Simulation summary

DD-PBE0 on HSE06 geometries predicts that the F_O–H_i pair in α-Al2O3 (charge +1, spin 1/2, about C1 symmetry, nucleus: Al with 5 O at 1.86 to 1.95 Å, 1 H at 1.93 Å and 1 F at 2.03 Å, 1.93 Å from the atom with the most spin) (remark: this charge is never the stable one) has an e²qQ/h of ²⁷Al of 7.12 MHz and a ∫(ρ↑ − ρ↓) dV over the atom's Voronoi cell of 0.007 electrons.